{"formula": "the gas-phase dissociative ionization e⁻ + ZrCp(OH) → Zr(OH) + Cp⁺ + 2 e⁻", "xc": "PBE0-D3(BJ)//ωB97X-D3(BJ)", "remark": "not checked against measurements", "thermochemical onset at 0 K [eV]": 12.98}
{"formula": "gas-phase ion-pair formation e⁻ + LaCl2(NMe2) → LaCl2⁺ + NMe2⁻ + e⁻", "xc": "B2GP-PLYP-D3(BJ)//ωB97X-D3(BJ)", "remark": "not checked against measurements", "thermochemical onset at 0 K [eV]": 9.22}
{"formula": "gas-phase ion-pair formation e⁻ + InMeI2 → InI2⁻ + CH3⁺ + e⁻", "xc": "PBE0-D3(BJ)//ωB97X-D3(BJ)", "remark": "not checked against measurements", "thermochemical onset at 0 K [eV]": 9.21}
{"formula": "gas-phase ion-pair formation e⁻ + Mo(MeCp)(CO) → Mo(CO)⁺ + MeCp⁻ + e⁻", "xc": "r2SCAN-D4//ωB97X-D3(BJ)", "remark": "not checked against measurements; a ground state's spin is unsure", "thermochemical onset at 0 K [eV]": 8.92}
{"formula": "dissociative ionization of gaseous RhCl(OH) by electron impact to give RhCl + OH⁺ + 2 e⁻", "xc": "PBE0-D3(BJ)//ωB97X-D3(BJ)", "remark": "not checked against measurements", "thermochemical onset at 0 K [eV]": 15.94}
{"formula": "the gas-phase dissociative ionization e⁻ + CH2C≡CH → C2H + CH2⁺ + 2 e⁻", "case": "parent molecule: propargyl radical", "xc": "CCSD(T)//ωB97X-D3(BJ)", "remark": "not checked against measurements", "thermochemical onset at 0 K [eV]": 16.53}
{"formula": "gas-phase electron-impact dissociative ionization e + CHFClI → CHFI⁺ + Cl + 2e", "xc": "B2GP-PLYP-D3(BJ)//ωB97X-D3(BJ)", "remark": "this method's mean absolute error is over its lab check's limit", "thermochemical onset at 0 K [eV]": 11.39}
{"formula": "the gas-phase dissociative ionization e⁻ + SnMeCl → SnMe⁺ + Cl + 2 e⁻", "xc": "r2SCAN-D4//ωB97X-D3(BJ)", "remark": "not checked against measurements", "thermochemical onset at 0 K [eV]": 10.90}
{"formula": "gas-phase electron-impact dissociative ionization e + WO3 → WO2⁺ + O + 2e", "xc": "r2SCAN-D4//ωB97X-D3(BJ)", "remark": "not checked against measurements", "thermochemical onset at 0 K [eV]": 15.06}
{"formula": "the gas-phase dissociative electron attachment e⁻ + MoCl(PMe3)2 → MoCl(PMe3)⁻ + PMe3", "xc": "ωB97M-V//ωB97X-D3(BJ)", "remark": "not checked against measurements", "thermochemical onset at 0 K [eV]": 0.45}
{"formula": "the gas-phase dissociative electron attachment e⁻ + MoO(acac)2 → Mo(acac)2 + O⁻", "case": "acac: acetylacetonato", "xc": "B2GP-PLYP-D3(BJ)//ωB97X-D3(BJ)", "remark": "not checked against measurements", "thermochemical onset at 0 K [eV]": 4.88}
{"formula": "gas-phase dissociative electron attachment e⁻ + TaCl4(OtBu) → TaCl4 + OtBu⁻", "xc": "ωB97M-V//ωB97X-D3(BJ)", "remark": "not checked against measurements", "thermochemical onset at 0 K [eV]": 2.43}
{"formula": "gas-phase dissociative ionization e⁻ + HMe-amd → CH3NHC(CH3)NCH2⁺ + H + 2 e⁻", "case": "parent molecule: N,N'-dimethylacetamidine", "xc": "r2SCAN-D4//ωB97X-D3(BJ)", "thermochemical onset at 0 K [eV]": 9.24}
{"formula": "gas-phase dissociative electron attachment e⁻ + Si(allyl)F3 → SiF3⁻ + allyl", "xc": "CCSD(T)//ωB97X-D3(BJ)", "remark": "not checked against measurements", "thermochemical onset at 0 K [eV]": 1.26}
{"formula": "dipolar dissociation (DD) channel e⁻ + CH2Br2 → Br⁻ + [CH2Br]⁺ + e⁻ (gas phase)", "xc": "CCSD(T)//ωB97X-D3(BJ)", "remark": "not checked against measurements", "thermochemical onset at 0 K [eV]": 8.01}
{"formula": "gas-phase electron-impact dissociative ionization e + GeF3(NH2) → GeF2(NH2)⁺ + F + 2e", "xc": "r2SCAN-D4//ωB97X-D3(BJ)", "remark": "not checked against measurements", "thermochemical onset at 0 K [eV]": 13.83}
{"formula": "gas-phase ion-pair formation e⁻ + Ni(allyl)2 → Ni(allyl)⁺ + allyl⁻ + e⁻", "xc": "PBE0-D3(BJ)//ωB97X-D3(BJ)", "remark": "not checked against measurements", "thermochemical onset at 0 K [eV]": 9.63}
{"formula": "the gas-phase dissociative ionization e⁻ + WCl5(OiPr) → WCl4(OiPr) + Cl⁺ + 2 e⁻", "xc": "r2SCAN-D4//ωB97X-D3(BJ)", "remark": "not checked against measurements", "thermochemical onset at 0 K [eV]": 15.67}
{"formula": "the gas-phase dissociative ionization e⁻ + GeMe(NH2)2 → GeMe(NH2) + NH2⁺ + 2 e⁻", "xc": "B2GP-PLYP-D3(BJ)//ωB97X-D3(BJ)", "remark": "not checked against measurements", "thermochemical onset at 0 K [eV]": 12.96}
{"formula": "dipolar dissociation (DD) channel e⁻ + TaH5 → H⁻ + [TaH4]⁺ + e⁻ (gas phase)", "xc": "CCSD(T)//ωB97X-D3(BJ)", "remark": "not checked against measurements", "thermochemical onset at 0 K [eV]": 9.81}
{"formula": "gas-phase ion-pair formation e⁻ + Ru(C4H6)(CO)2 → Ru(CO)2⁻ + 1,3-C4H6⁺ + e⁻", "case": "ligand: butadiene", "xc": "B2GP-PLYP-D3(BJ)//ωB97X-D3(BJ)", "remark": "not checked against measurements", "thermochemical onset at 0 K [eV]": 10.22}
{"formula": "gas-phase dissociative ionization e⁻ + HfCp(OMe) → HfCp + OCH3⁺ (rearranged) + 2 e⁻", "xc": "B2GP-PLYP-D3(BJ)//ωB97X-D3(BJ)", "remark": "not checked against measurements; spin-contaminated", "thermochemical onset at 0 K [eV]": 12.56}
{"formula": "gas-phase dissociative electron attachment e⁻ + SiCl3(NEtMe) → SiCl3⁻ + NEtMe", "xc": "r2SCAN-D4//ωB97X-D3(BJ)", "remark": "not checked against measurements", "thermochemical onset at 0 K [eV]": 1.07}
{"formula": "gas-phase dissociative ionization e⁻ + SnMe(NH2)2 → SnMe(NH2) + NH2⁺ + 2 e⁻", "xc": "r2SCAN-D4//ωB97X-D3(BJ)", "remark": "not checked against measurements", "thermochemical onset at 0 K [eV]": 12.72}